Computed values

| Formula | Symmetry | System | Method | Remark | Result |
|---|---|---|---|---|---|
| P42/nmc tetragonal ZrO$_2$ containing 12.5% tin on the metal sites | - | zero external stress, random alloy modelled by one Zr$_{28}$Sn$_4$O$_{64}$ SQS | r²SCAN+rVV10 | this method missed its lab check | energy relative to the polar Pca21 phase 21.1 meV per formula unit |
| dissociative electron capture by gaseous ZrF$_2$Cl$_2$ to give ZrF$_2$Cl⁻ and atomic chlorine | - | - | CCSD(T)//ωB97X-D3(BJ) | not checked against measurements | thermochemical threshold energy at 0 K 3.76 eV |
| TiO$_2$:Zr (rutile, 1 Zr_Ti in 8 f.u.) | - | (110) film at -2% biaxial strain, space group Imm2 | LDA | not checked against measurements; for one orientation of the dopants | strain energy relative to the stress-free cell 42.6 meV per formula unit; mean in-plane stress (positive if tensile) -11.7 GPa |
| rhodium aluminide | Pm$\bar{3}$m | Cl interstitial | GGA-PBEsol | not checked against measurements; may not be converged with the cell's size | formation energy relative to that of Cl's most stable site (extreme Rh-rich limit, where a native defect costs no energy) 4.36 eV; formation energy relative to that of Cl's most stable site (extreme Al-rich limit, where a native defect costs no energy) 4.22 eV; formation energy relative to that of Cl's most stable site (chemical potentials midway between their two extremes) 3.44 eV |
| CH$_3$ on amorphous HfO$_2$ with 6.7 OH/nm² | - | intact molecule, surface coverage 0.84 nm^-2 | r²SCAN+rVV10 | one small patch, and a learned potential made the glass | deformation energy of the surface 0.01 eV; deformation energy of the adsorbate 0.00 eV; interaction energy of the deformed adsorbate and surface -0.23 eV; nonlocal dispersion term of the adsorption energy -0.10 eV; zero-point energy change on adsorption 0.05 eV; highest harmonic wavenumber of the adsorbate 3277 cm-1 |
| SO2 adsorbed on bare Cu(111) | - | coverage 1.14 per nm², intact | r²SCAN+rVV10 | - | shortest bond from adsorbate O to surface Cu 2.02 Å; shortest bond from adsorbate S to surface Cu 2.25 Å; largest change in S-O bond length on adsorption 0.128 Å |
| amorphous multicomponent oxide with In, Ga and Zn cations in a mole ratio of 10:1:1 | - | O atom (bonded to 3 In; 3.59 Å from the defect) at an O vacancy (charge 0; the missing O was bonded to 3 In; nearest metals In at 1.3 Å, In at 1.9 Å, In at 2.5 Å, In at 3.6 Å and In at 3.6 Å) | r²SCAN | not checked against measurements; a learned potential made the glass; includes a lasting rearrangement of the glass; with the core hole its sign may differ | initial-state O 1s binding-energy shift (relative to its element's mean in the defect-free film) -0.50 eV; initial-state O 1s binding-energy shift (relative to the same atom without the defect) 0.00 eV |
| perovskite-phase BaTiO$_3$ | - | (110) film clamped to the lattice of SrRuO3, space group Amm2, pseudocubic axes a ≤ b, single domain at 0 K and fixed strain | r²SCAN+rVV10 with PBEsol's Born charges and ε∞ | this method missed its lab check; the cell is polar, so this may be a frozen ferroelectric's response | lowest principal static permittivity 35.7; middle principal static permittivity 46.9; highest principal static permittivity 158 |